DFT results

SevenNet-0 (machine-learned potential) gives a neutral hydrogen interstitial defect (Hᵢ) in AuSb₂F₁₂ (space group P1̄, #2) (30-atom supercell, elemental reference states) (remark: doubtful: it includes the strain energy of another functional's geometry) a formation energy of -1.5 eV.

HSE06 predicts that the (010) facet of Ca₂Pt₂Cd (space group Immm, #71) (t_film = 5.8 Å) has a calculated E_gap of 0.0 eV.

PET-OMat-S (machine-learned potential) predicts that Y₃Pd₂Ga₃Ge (space group P6̄2m, #189) has an elastic stiffness c44 of 33.61 GPa, a ν_VRH of 0.325, an aggregate compressional wave velocity VP of 4.172 km s⁻¹, an isotropic aggregate VS of 2.125 km s⁻¹ and a Debye temperature from elastic constants of 259.8 K.

optB88-vdW gives a neutral tin-on-zirconium antisite defect (SnZr) in Hf₂Zr₂SnS₁₀ (space group P1̄, #2) (30-atom supercell, elemental reference states) (remark: doubtful: it includes the strain energy of another functional's geometry) a formation energy of 4.3 eV.